We ran DFT (PBE) on trigonal scandium gallium nitride (Sc2GaN3) [#164] and found that its formation energy is -1.2 eV per atom. We ran DFT (PBEsol) on trigonal lithium calcium gallium arsenide (LiCaGaAs2) [#156] (-3.6% biaxial strain in the (0001) plane) and found that its lattice constant a is 4.008 Å, its lattice constant c is 7.090 Å, its density is 4.488 g/cm³, its mean distance to the nearest neighbour is 2.529 Å, its shortest distance from Ca to its first shell of neighbours is 2.830 Å and its longest distance from Ca to its first shell of neighbours is 3.337 Å. When K2TeCl6 [Fm-3m] (on the lattice of Tl2TeCl6) is calculated with DFT-LDA, the bulk modulus is 26 GPa. We ran PBE0@PBE on rhombohedral ordered Cs0.5K0.5Cl [#166] (at 2 GPa) and found that its calculated band gap is 7.4 eV.